First-principles data

## single hafnium atom on the (111) face of silver
r2SCAN+rVV10 results
remark: functionals disagree on its spin
adatom–Ag bond length (shortest) at the most stable site: 2.69 angstrom
Δz from the clean surface's topmost atom, at the most stable binding site: 1.98 angstrom
Bader charge at the preferred adsorption site: 0.95 e
magnitude of the adatom's Hirshfeld magnetic moment (spin only) at the lowest-energy site: 1.31 μ_B
energy cost of moving from the fcc to the hcp hollow: -0.005 eV